A loss peak (mostly the O-H stretch of hydrogen-bonded OH bonded to two Hf; the 2nd highest in wavenumber of 3 such) in the infrared difference spectrum (after less before, reacting groups only, field normal to the surface, 20 cm-1 line width) of the step O-H* + (O)2HfCl2* → (O)3HfCl* + HCl (earlier: HfCl4 binds at O-H and loses Cl as HCl, then the grafted group loses Cl as HCl to another O-H; one surface proton had also moved) on hydroxyl-covered monoclinic HfO2(001) with 7.6 bridged OH groups per nm² (simulation cell of 1.1 nm²) was studied in r2SCAN+rVV10 (remark: not checked against measurements; the product may have lower forms), where its IR intensity loss per cell (equivalent single line of the same peak height) equals 3.0 km/mol.